At the rev-vdW-DF2 level, MoO₂Br₂ adsorbed on the Mo (321) facet (remark: some starts fell apart, so it may be short-lived) shows a shortest bond from adsorbate Mo to surface Mo of 2.59 Å, a shortest bond from adsorbate Br to surface Mo of 2.66 Å, a shortest bond from adsorbate O to surface Mo of 1.96 Å, a longest Mo-Br bond length within the adsorbate of 2.70 Å and a longest Mo-O bond length within the adsorbate of 2.08 Å.

At the rev-vdW-DF2 level, Mo/N-terminated β-Mo₂N(001) with adsorbed MoO(NH₂)Cl shows a shortest bond from adsorbate Mo to surface Mo of 2.65 Å, a shortest bond from adsorbate Cl to surface Mo of 2.51 Å, a shortest bond from adsorbate N to surface Mo of 2.17 Å, a shortest bond from adsorbate O to surface Mo of 2.02 Å, a Mo-Cl bond length within the adsorbate of 2.60 Å and a Mo-N bond length within the adsorbate of 2.14 Å.